Simulation summary

1. layered LiMoO2 [R-3m], neutral Li vacancy, 28-atom cell: HSE06 (remark: doubtful: a reported test of magnetic order or of stability may not show what is said of it) density of states within about 0.4 eV of the Fermi level 0.290 states/eV per atom